Computed values

monoclinic zirconium oxide, Ti interstitial migration, 4+ charge state
functional: r2SCAN
migration energy barrier along the [1 0 1] direction: 2.18 eV
3D migration energy E_m (upper bound): 2.44 eV

rock-salt magnesia, Mg-vacancy-assisted migration of Mg-site Li, 3- charge state
functional: r2SCAN
remark: The guest and the vacancy have formal charges of one sign, so they may repel, and be kept together only by the definition; this method missed its lab check
migration energy for three-dimensional diffusion: 1.45 eV